Formula  Space group  Theory  Result  experimental value
KGeH3 (germylpotassium)  P21/m  r2SCAN+rVV10  mass density 2.36 g cm⁻³; energy of cohesion 2.59 eV per atom  -
Li2BAsO4  Cc  r2SCAN  mass density 2.51 g cm⁻³; ΔE vs. competing phases 50 meV atom⁻¹; energy of cohesion 5.06 eV per atom  -
Bi2ScLa3Sb3  P63/mcm  r2SCAN+rVV10  mass density 7.83 g cm⁻³; ΔE vs. competing phases 4 meV atom⁻¹; energy of cohesion 4.59 eV per atom; total density of states (TDOS) at EF 0.29 per eV per atom  -
BaNiO3-type barium titanium selenide  -  r2SCAN  mass density 5.34 g cm⁻³; ΔE vs. competing phases 22 meV atom⁻¹; energy of cohesion 4.61 eV per atom; total density of states (TDOS) at EF 0.19 per eV per atom  -
InAsF6  R-3  r2SCAN  mass density 4.17 g cm⁻³; ΔE vs. competing phases 279 meV atom⁻¹; energy of cohesion 3.58 eV per atom  -
KBa4Nb3S12  P-1  r2SCAN  mass density 3.25 g cm⁻³; ΔE vs. competing phases 6 meV atom⁻¹; energy of cohesion 4.92 eV per atom  -
ScO(OH) (scandium oxide hydroxide)  P63mc  r2SCAN+rVV10  mass density 3.11 g cm⁻³; ΔE vs. competing phases 46 meV atom⁻¹; energy of cohesion 5.87 eV per atom  ScO(OH) (orthorhombic, Cmcm): density 3020 kg/m³
Pd5Pb2Se6  R-3m  r2SCAN  mass density 8.41 g cm⁻³; ΔE vs. competing phases 96 meV atom⁻¹; energy of cohesion 3.54 eV per atom; total density of states (TDOS) at EF 0.50 per eV per atom  -
CaHfS3 (calcium hafnium sulfide)  Cmcm  r2SCAN+rVV10  mass density 4.97 g cm⁻³; ΔE vs. competing phases 14 meV atom⁻¹; energy of cohesion 5.69 eV per atom  -
NaCo(CO3)2  P-31c  r2SCAN  mass density 3.45 g cm⁻³; ΔE vs. competing phases -25 meV atom⁻¹; energy of cohesion 5.34 eV per atom  -
AlScSb2O6  P21/c  r2SCAN+rVV10  mass density 5.88 g cm⁻³; ΔE vs. competing phases 212 meV atom⁻¹; energy of cohesion 5.40 eV per atom  -
elpasolite Cs2NaLaCl6  Fm-3m  r2SCAN+rVV10  mass density 3.29 g cm⁻³; ΔE vs. competing phases 17 meV atom⁻¹; energy of cohesion 4.01 eV per atom  Cs2NaLaCl6 (elpasolite, Fm-3m): density 3.26 g/cm³ (single crystal, Ce-doped)
ScSCl  Pmmn  r2SCAN  mass density 2.57 g cm⁻³; ΔE vs. competing phases -4 meV atom⁻¹; energy of cohesion 5.07 eV per atom  -
BaZn2P2  Pnma  r2SCAN+rVV10  mass density 5.25 g cm⁻³; ΔE vs. competing phases -127 meV atom⁻¹; energy of cohesion 3.39 eV per atom  -
ordered Ba0.75Sr0.25O  P63/mmc  r2SCAN  mass density 4.93 g cm⁻³; energy of cohesion 5.16 eV per atom  -
(BF3)2(PF3)  P3m1  r2SCAN+rVV10  mass density 1.86 g cm⁻³; ΔE vs. competing phases 56 meV atom⁻¹; energy of cohesion 4.81 eV per atom  -
CrCo2O6  P-31m  r2SCAN  mass density 5.68 g cm⁻³; energy of cohesion 4.77 eV per atom; total density of states (TDOS) at EF 0.172 per eV per atom  -
ordered Hf0.5Ti0.5Br2  Pmmn  r2SCAN+D4  mass density 6.31 g cm⁻³; ΔE vs. competing phases 75 meV atom⁻¹  -
HgRbCl  P4/nmm  r2SCAN+rVV10  mass density 5.55 g cm⁻³; ΔE vs. competing phases 109 meV atom⁻¹; energy of cohesion 2.37 eV per atom; total density of states (TDOS) at EF 0.07 per eV per atom  -
thortveitite-type manganese(II) diarsenate  -  r2SCAN+rVV10  mass density 4.50 g cm⁻³; ΔE vs. competing phases 44 meV atom⁻¹; energy of cohesion 4.68 eV per atom  -
YPt2Sn  P63/mmc  r2SCAN  mass density 12.30 g cm⁻³; total density of states (TDOS) at EF 0.442 per eV per atom  -
ScSiH  Cmcm  r2SCAN  mass density 3.29 g cm⁻³; ΔE vs. competing phases 22 meV atom⁻¹; total density of states (TDOS) at EF 0.17 per eV per atom  -
LiSbSe2  R-3m  r2SCAN  mass density 5.12 g cm⁻³; ΔE vs. competing phases 19 meV atom⁻¹; energy of cohesion 2.99 eV per atom  -
Ru4TcNb4Y  P4/m  r2SCAN  mass density 9.68 g cm⁻³; energy of cohesion 6.43 eV per atom; total density of states (TDOS) at EF 0.647 per eV per atom  -
LuAsO4 (lutetium orthoarsenate)  Cmcm  PBE  mass density 5.96 g cm⁻³; ΔE vs. competing phases 68 meV atom⁻¹; energy of cohesion 5.52 eV per atom  -
AlYSe3  C2/m  rev-vdW-DF2  mass density 4.37 g cm⁻³; ΔE vs. competing phases 65 meV atom⁻¹  -
In3Pd4Y  Im-3m  r2SCAN  mass density 9.68 g cm⁻³; ΔE vs. competing phases 72 meV atom⁻¹; energy of cohesion 4.13 eV per atom; total density of states (TDOS) at EF 0.43 per eV per atom  -
SrIr2B2  Fddd  r2SCAN  mass density 10.72 g cm⁻³; ΔE vs. competing phases -97 meV atom⁻¹; energy of cohesion 6.41 eV per atom; total density of states (TDOS) at EF 0.17 per eV per atom  -
Pt2CaB2  C2/m  PBEsol  mass density 8.91 g cm⁻³; total density of states (TDOS) at EF 0.21 per eV per atom  -
TiLi2S3  Imm2  r2SCAN+rVV10  mass density 2.67 g cm⁻³; ΔE vs. competing phases 26 meV atom⁻¹; energy of cohesion 4.44 eV per atom  -
Lu2S2BrCl  Pmm2  r2SCAN+D4  mass density 5.46 g cm⁻³; ΔE vs. competing phases 1 meV atom⁻¹  -
BiAu3Ca2  Pmm2  r2SCAN  mass density 10.05 g cm⁻³; ΔE vs. competing phases 58 meV atom⁻¹; energy of cohesion 3.52 eV per atom; total density of states (TDOS) at EF 0.34 per eV per atom  -